Simulation summary

## a free-standing (011) film of 8 cation layers cut from non-polar orthorhombic (Pbcn) Hf0.5Zr0.5O2, indexed on a 4.9 × 5.7 × 5.2 Å cell, Hf and Zr in alternate planes, with 2 H2O taken up on each face per 38 Å² cell
r2SCAN+rVV10 results
remark: not checked against measurements; it may have no barrier to the lower form; sensitive to the arrangement of H; only metastable
ECoN in cation layer 1 (numbered from the side with the higher vacuum level): 5.2
ECoN in cation layer 2 (numbered from the side with the higher vacuum level): 5.8
ECoN in cation layer 3 (numbered from the side with the higher vacuum level): 5.8
ECoN in cation layer 4 (numbered from the side with the higher vacuum level): 5.8
ECoN in cation layer 5 (numbered from the side with the higher vacuum level): 5.8
ECoN in cation layer 6 (numbered from the side with the higher vacuum level): 5.8

## freestanding (110)-oriented film of GeO2 in the α-PbO2 structure (Pbcn, 4 cation layers thick), indices for (a, b, c) = (4.3, 5.3, 4.8) Å, 2 H2O(ads) per 33 Å² on each side
r2SCAN+rVV10 results
remark: not checked against measurements
effective co-ordination number of cation layer 1, counting inwards from each face and averaging the two: 5.9
effective co-ordination number of cation layer 2, counting inwards from each face and averaging the two: 6.0